Calculated properties

Crystal; Space group; System; Functional; Remark; Result
TiB; P21/m; -; PBEsol; -; "DOS within ~0.4 eV of EF 0.574 states/eV per atom; maximum zone-centre phonon frequency ω_max of the modelled cell 759.1 1/cm"
Mg4NbBiN6 (magnesium niobium bismuth nitride); Cm, No. 8; -; r²SCAN; -; "ρ 4.840 g cm⁻³; mean nearest-neighbour (NN) spacing 2.019 Å; length of lattice vector a 5.962 Å; b lattice parameter 10.25 Å; c lattice constant 5.424 Å; β angle of the conventional unit cell 90.26 degrees"
Hg1 K2 Se4 Si1; I-42m, No. 121; under uniaxial strain of -1.2% in the [001] direction; PBEsol; -; mean atomic volume 26.4 Å3/atom
Lu1 O6 Sb1 Sr2; C2/m, No. 12; -; MS0; -; calculated minimum direct band gap 4.370 eV
MgZnLa4N4 (magnesium zinc lanthanum nitride); Cmmm, No. 65; -; r²SCAN; doubtful: the cell and its end members may not have kept one structure; energy relative to the composition-weighted average of MgLa2N2 and ZnLa2N2 in their I4/mmm forms 9.711 meV per atom
Mg2Hg2ZnSe5 (magnesium mercury zinc selenide); R3m, No. 160; -; PBEsol; -; E_form -0.68 eV atom⁻¹
InGa3P4; P3m1; -; PET-OMat-S (machine-learned potential); -; mean atomic volume 22.2 Å3/atom
Sr2GeO4 (strontium orthogermanate); I4/mmm, No. 139; -; PBEsol; without LO-TO splitting; top zone-centre optical mode 605 1/cm